DFT results

| Crystal | Symmetry | System | Method | Remark | Result |
|---|---|---|---|---|---|
| TiCl<sub>4</sub> adsorbed on the bare (0001) facet of Ru | - | molecular adsorbate, areal density 0.99 nm⁻² | r2SCAN+rVV10 | - | total Bader charge summed over the adsorbate atoms, net of nuclear charge -0.73 e; adsorption-induced work function change -0.30 eV |
| indium gallium oxide (amorphous, 1 In per 1 Ga) | - | O atom (bonded to 1 In and 3 Ga; 2.74 Å from the defect) at interstitial H (charge -1; as a hydroxyl; nearest metals Ga at 2.4 Å, Ga at 2.4 Å, Ga at 2.6 Å, In at 2.9 Å and In at 3.1 Å) | LAK on r2SCAN geometries | such values missed their lab check; a learned potential made the glass; it may ionize in a larger cell; metals trap two of the electrons, and in HSE06 such forms are almost never as stable as charge +1; includes a lasting rearrangement of the glass | oxygen-17 quadrupolar coupling C_Q -3.19 MHz |
| monoclinic HfO2 | P21/c | Al on Hf's site next to N on O's site, charge +1, spin 1/2, on the O site with 3 Hf at a mean 2.08 Å, about C1 symmetry, nucleus: O with 3 Hf at 2.05 to 2.13 Å, 2.64 Å from the atom with the most spin | r2SCAN on HSE06 geometries | this charge is never the stable one; the sign means little, as η is near 1 | C<sub>Q</sub>(¹⁷O) -0.74 MHz |
| β-Si<sub>3</sub>N<sub>4</sub> | - | carbon–phosphorus defect pair (C<sub>N</sub>–P<sub>Si</sub>), ground-state configuration in each charge state | DFT-HSE06 | the pair may not be bound; not checked against measurements | hydrostatic strain-induced shift in formation energy for charge state q = -2 at ΔV/V = -1.5%, with E<sub>F</sub> at the valence band maximum 132 meV; hydrostatic strain-induced shift in formation energy for charge state q = -2 at ΔV/V = +1.5%, with E<sub>F</sub> at the valence band maximum -144 meV; formation energy at -2% (001) biaxial strain relative to the unstrained crystal, charge state -2, Fermi level at the valence band maximum 352 meV; formation energy at +2% (001) biaxial strain relative to the unstrained crystal, charge state -2, Fermi level at the valence band maximum -480 meV; change in defect formation energy at -1% strain under uniaxial stress along [100] for charge state -2, most favorable orientation, Fermi level at the VBM -37 meV; change in defect formation energy at +1% strain under uniaxial stress along [100] for charge state -2, most favorable orientation, Fermi level at the VBM -114 meV |
| monoclinic ZrO<sub>2</sub> | - | fluorine–hydrogen defect pair (F<sub>O</sub>–H<sub>i</sub>), charge +1, spin 1/2, on the O site with 3 Zr at a mean 2.09 Å, about C1 symmetry, nucleus: F with 3 Zr at 2.21 to 2.29 Å, 1 H at 2.31 Å and 1 O at 2.49 Å, part of the defect, 2.23 Å from the atom with the most spin | r2SCAN on HSE06 geometries | this charge is never the stable one | net spin within the atom's Voronoi cell 0.009 electrons |
| bare amorphous InGaZnO4 | - | N atom (in H8NSi3; bonded to 3 Si, and to Zn of the surface) of reacted trisilylamine (split into H8NSi3 (on O and Zn) and H (on Ga)), coverage 0.86 per nm² | r2SCAN+rVV10 | one small patch, and a learned potential made the glass; other products may be lower | smallest bond length d(N–Si) 1.77 Å; max. N-Si bond distance 1.82 Å; adsorbate–substrate bond distance d(N–Zn) 2.17 Å; vertical offset Δz from the highest non-H atom of the pre-adsorption surface 0.5 Å |
| α-quartz SiO<sub>2</sub> | P3<sub>2</sub>21 | vanadium substitutional on silicon, charge 0, spin 1/2, about C2 symmetry, nucleus: O with 1 Si at 1.62 Å and 1 V at 1.76 Å, 1.76 Å from the atom with the most spin, mean of 2 alike | r2SCAN on HSE06 geometries | - | C<sub>Q</sub>(¹⁷O) -3.09 MHz; net spin within the atom's Voronoi cell 0.012 electrons |
| a-HfO<sub>2</sub>/a-SiO<sub>2</sub> MIM structure (TiN(001) electrodes, added O dose of 1.7 × 10¹⁴ atoms/cm²) | - | O atom (bonded to 2 Si at 1.66 to 1.68 Å and 1 Ti at 2.41 Å; 2.3 Å into the amorphous SiO2 from the electrode's outer plane) in a stack | r2SCAN ΔSCF | atoms' shifts narrowly missed their lab check; one small model of the interface; the oxide's binding energies are probably too high | O 1s XPS peak position in binding energy (E<sub>F</sub> = 0, calibrated to one measured peak) 533.08 eV |
| Sc(NCO)<sub>2</sub> + NCO dissociation channel of the isolated Sc(NCO)<sub>3</sub> molecule | - | - | r2SCAN-D4//ωB97X-D3(BJ) | not checked against measurements | bond dissociation energy (BDE) at 0 K 5.20 eV |
| hcp Ti (10-11)[1-210] symmetric tilt grain boundary | - | - | DFT-PBEsol | the same calculation in r2SCAN missed its lab check; sensitive to the k-points | grain boundary energy per unit area 0.124 J/m² |
| 4H-SiC | P63mc | La on C's site, 4H polytype, hexagonal (h) C site, charge -1, La relaxed off the site, no free-carrier scattering, 1e20 defects/cm³, averaged over directions | PBEsol (partly with r2SCAN force constants) + T-matrix and Boltzmann transport | the same calculation in r2SCAN missed its lab check on dopants that give free carriers; the defect's scattering is probably a little low; from a small supercell, whose images affect the defect strongly | thermal conductivity (lattice part, 200 K) 147 W m⁻¹ K⁻¹; thermal conductivity (lattice part, 400 K) 84.0 W m⁻¹ K⁻¹; thermal conductivity (lattice part, 600 K) 63.5 W m⁻¹ K⁻¹ |
| initially bare Si(111), with adatoms and rest atoms (2×2), after adsorbing 2.6 H per nm² | - | reaction H(g) → H(surface), 1.53 nm² cell | RPBE//r2SCAN+rVV10 | r2SCAN+rVV10 missed its lab check on metals; a rebuilt layer, which a real surface needn't reach | average ΔE of reaction over the coverage range from zero to the present coverage -3.15 eV |
| Lu-doped rocksalt GaN with 8.33% of the cation sites substituted | - | unstressed, disorder represented by a single Ga<sub>44</sub>Lu<sub>4</sub>N<sub>48</sub> quasirandom cell | r2SCAN+rVV10 | - | cell volume normalized per cation site 19.39 Å³ |
| aqueous GeH<sub>3</sub>-SnH<sub>3</sub> + OH⁻ reaction (Ge–Sn cleavage, GeSn cluster model) | - | explicit solvation by 3 extra waters, 1 molar etchant, direct channel, not via an adduct | ωB97M-V/C-PCM//B3LYP-D4 | this method missed its lab check; the change with temperature is unreliable | common logarithm of the transition-state theory (TST) rate per bond per second in 1 molar etchant at 80 °C -2.1 |
| a polycrystalline fcc Rh interconnect line with a 1 nm nonconducting liner | - | trench twice as deep as wide, 295 K, diffuse walls, grain length a third of the conductor's width | LAK + a Boltzmann-Landauer line model | not checked against measurements; some of the line model's inputs missed their lab checks; the functionals differ widely on the bulk resistivity | unit-length resistance of the line at a trench width of 12 nm 883 Ω/μm |
| gas-phase ion-pair formation e⁻ + MoCp2H2 → MoCp2H⁺ + H⁻ + e⁻ | - | - | ωB97M-V//ωB97X-D3(BJ) | not checked against measurements | 0 K thermochemical limit for the reaction 8.03 eV |